{"formula": "Al₅Co₆Ga", "sg": "Cmmm, orthorhombic", "case": "(010) slab, Co₂Al₂ termination above Co₂Al₂", "xc": "r2SCAN meta-GGA", "electron work function [eV]": 4.76}
{"formula": "SrZn₅", "sg": "Pnma, orthorhombic", "case": "(100) slab, Sr termination above 2 Zn", "xc": "r2SCAN meta-GGA", "electron work function [eV]": 2.62}
{"formula": "F₉Ir₂Ni", "sg": "P321, trigonal", "case": "(0001) slab, half a plane of F termination above Ir, 3 F and Ni", "xc": "r2SCAN meta-GGA", "electron work function [eV]": 7.65}
{"formula": "Co₂S₆Ta₉", "sg": "P6̄2m, hexagonal", "case": "(101̄1) slab, Ta (out of TaS) termination above S (out of TaS) and Co", "xc": "r2SCAN meta-GGA", "electron work function [eV]": 3.90}